Calculated properties

- CsTe in Immm: r2SCAN meta-GGA enthalpy of formation -1.0 eV atom⁻¹
- NbCl5 in P-1: r2SCAN+rVV10 enthalpy of formation -1.6 eV atom⁻¹; vs experimental value: NbCl5 (monoclinic, C2/m): formation enthalpy = -797.5 kJ/mol, or -1.378 eV/atom (298 K)
- RbSrTe4 in P4/nbm: r2SCAN meta-GGA enthalpy of formation -1.0 eV atom⁻¹
- KAl2(BO3)2F in R32: HSE06 hybrid DFT enthalpy of formation -2.8 eV atom⁻¹
- NaCaAu in F-43m: r2SCAN meta-GGA enthalpy of formation -0.4 eV atom⁻¹
- CuSi4P3 in Cm: r2SCAN meta-GGA enthalpy of formation -0.2 eV atom⁻¹
- LiNbMoO6 in P-4: r2SCAN meta-GGA enthalpy of formation -2.5 eV atom⁻¹
- Sc2NiIr4PtB2 in P4/mbm, no spin: r2SCAN meta-GGA enthalpy of formation -0.7 eV atom⁻¹
- GdNi3IrB in Cmmm: r2SCAN meta-GGA enthalpy of formation -0.5 eV atom⁻¹
- K3MnCl5 in P6_3/mcm: r2SCAN+rVV10 enthalpy of formation -2.0 eV atom⁻¹
- Cs2AgAuCl6 in P4/mmm: r2SCAN+rVV10 enthalpy of formation -1.4 eV atom⁻¹
- KCo2Se2 in Pnma: r2SCAN+rVV10 enthalpy of formation -0.5 eV atom⁻¹